Simulation summary

| Compound | Symmetry | System | Theory | Remark | Result |
|---|---|---|---|---|---|
| lead zinc oxide PbZn2O3 | No. 71 | external pressure of 5 GPa | HSE06 | - | calculated minimum direct band gap 2.879 eV; harmonic mean of the directional hole effective masses 0.681 m_e |
| rubidium radium fluoride RbRaF6 | No. 147 | - | r2SCAN+SOC | - | configurational energy (Pm-3 ordering taken as zero) -118.5 meV/atom |
| Rb2GeSe2O8 | R-3m | - | SevenNet-l3i5 (machine-learned potential) | - | lowest zone-center optical phonon frequency (negative if imaginary) -94.03 cm⁻¹ |
| barium titanium tin sulfide Ba2TiSnS6 | No. 99 | biaxially strained by -2.4% in the (001) plane | SevenNet-0 (machine-learned potential) | - | average volume per atom 26 Å³ per atom |
| YLuNi2In4 | Amm2 | - | PBEsol | - | calculated band-gap energy 0.0 eV |
| lead tin titanium oxide Pb2SnTiO6 | No. 123 | - | MACE-MPA-0 (machine-learned potential) | - | lowest zone-center optical phonon frequency (negative if imaginary) -166.2 cm⁻¹ |
| magnesium rhodium cobalt carbide MgRhCo2C | No. 123 | - | mBEEF | - | density of states within about 0.2 eV of the Fermi energy 0.290 states/eV per atom; degree of spin polarisation around EF -8.14 %; max. atomic spin moment ms 0.742 μ_B |
| Pd-Ag-Au compound Pd8AgAu | No. 10 | - | SevenNet-0 (machine-learned potential) | without LO-TO splitting | highest optical phonon frequency at Γ 173 cm⁻¹ |
| Y-Pd-Ga compound YPdGa | No. 189 | - | r2SCAN-L | - | average volume per atom 20 Å³ per atom |
| sodium silver oxide NaAgO2 | No. 63 | - | HLE17 | - | harmonic mean of the directional hole effective masses 2.481 m_e |
| Ta-Co-Ni compound TaCoNi2 | No. 59 | - | MS-B86bl | doubtful: it includes the strain energy of another functional's geometry | energy difference ΔE with respect to the Amm2 phase 29.64 meV/atom |
| Ag-In-Au compound Ag12In3Au | No. 42 | - | PBEsol | - | average volume per atom 17 Å³ per atom |
| potassium niobate (KNbO3) | No. 221 | - | rSCAN | - | median optical transition energy E_med 5.580 eV |
| Ti2SnS3Se3 | P3m1 | -1% uniaxial strain along [1-100] | r2SCAN+rVV10 | - | lattice constant a 3.545 angstrom; unit-cell parameter c 18.01 angstrom; calculated density 4.610 g/cm^3; ⟨dNN⟩ 2.519 angstrom; d_min(Se–first shell) 2.547 angstrom; maximum first-shell Se–neighbour separation r_max 2.584 angstrom |
| Co-Pd-Cu compound Co2Pd2Cu3 | No. 44 | in the Co2Pd2Ni3 lattice | r2SCAN | - | net magnetic moment μ 0.6 μB/atom |
| ScAg3As2O8 | No. 12 | biaxially strained by +1.6% in the (100) plane | v2-sregTM | - | me* 0.38 m_e |